Computed values

tetragonal Sc2CuGa2 (space group #127), neutral V_{Ga} defect, supercell size: 30 atoms by DFT-r2SCAN -> density of states N(E) averaged over approximately E_F ± 0.4 eV 0.599 states/eV per atom
Au4Ag (space group I4/mmm), Li substituting for Ag, 1 in 5 by r2SCAN+SOC -> density of states N(E) averaged over approximately E_F ± 0.4 eV 0.249 states/eV per atom
tetragonal Ta3B2 (space group #127), O_{B} defect, substitution level 1/12 by TASK -> density of states N(E) averaged over approximately E_F ± 0.4 eV 0.271 states/eV per atom
monoclinic Ta4Nb2C5 (space group #12), Cl_{C} defect (site 3 of 3), Cl doping level: 20% by AM05 -> density of states N(E) averaged over approximately E_F ± 0.4 eV 0.446 states/eV per atom